According to r2SCAN+rVV10, a surface Si atom (bonded to 3 Co and 2 Si, and to C of the adsorbate; level with the adsorbate-free surface's top heavy atom; one of 2 alike) beside reacted hexafluorobutadiene (split into C4F5 (on Co and Si) and F (on Si)) on bare CoSi2(111), ending in a Si-Co-Si trilayer (coverage 0.91 per nm²) (remark: other products may be lower) has a smallest bonded Si–Co distance of 2.24 Å, a maximum bond distance r_max(Si–Co) of 2.33 Å, a shortest Si–Si bond of 2.52 Å, a largest bonded Si–Si distance of 2.56 Å and a length of the Si-C bond to the adsorbed species of 1.95 Å.